Calculated properties

[r²SCAN] AcLu3O6 (Cm) (remark: doubtful): electron effective mass m* = 1.00 mₑ
[LDA] Ni2CuIn (P4/mmm): density of states N(E) averaged over approximately EF ± 0.2 eV = 0.329 states/eV per atom, mean carrier speed at the Fermi energy = 4.613 10⁵ m/s
[HSE06] Ta4Ge3Sn (Pm): formation enthalpy = 0.14 eV/atom
[r²SCAN] Zr2CoAs4 (P-4m2): wavenumber of the lowest-lying optical phonon at the Brillouin zone centre (negative if imaginary) = 89.01 cm⁻¹